Computed values

| Compound | System | Method | Remark | Hf 4f7/2 BE (vs. E_vac of the adsorbate-free surface, one-point calibration to experiment) [eV] |
|---|---|---|---|---|
| OH-terminated m-HfO2(-111) (terminal OH: 2.3 nm⁻², bridging OH: 2.3 nm⁻²) | surface Hf atom (bonded to 6 O, and to O of the adsorbate; 1.6 Å below the adsorbate-free surface's top heavy atom) beside the adsorbed product of the step (O)2HfCl2* + H2O → (O)2HfCl(OH)* + HCl (earlier: HfCl4 binds at O-H and loses Cl as HCl, then the grafted group loses Cl as HCl to another O-H), coverage = 0.76/nm2 | HSE06 ΔSCF on r²SCAN+rVV10 geometries | its lab check passed, but had no case like this; its calibration, in a metal, may not carry over; the product may have lower forms; less sure for a transition metal in a compound | 21.64 |